First-principles data

| formula | system | functional | remark | O K-edge absorption onset shift relative to the same atom without the defect [eV] | shift of the intensity-weighted mean energy of the O K-edge absorption vs. the same atom with the defect absent [eV] |
|---|---|---|---|---|---|
| underdense amorphous InGaZnO4 of density 5.53 g/cm³ | O atom (neighbours Ga at 1.82 Å (which has 4 O), Zn at 2.02 Å (5 O), In at 2.08 Å (5 O); 2.38 Å from the defect) at an O vacancy (charge +2; the missing O was bonded to 1 In and 2 Ga; nearest metals In at 2.3 Å, Ga at 2.5 Å, Zn at 2.9 Å, Ga at 3.1 Å and Ga at 3.5 Å) | r2SCAN with half a core hole | such values missed their lab check; a learned potential made the glass | -0.02 | -0.13 |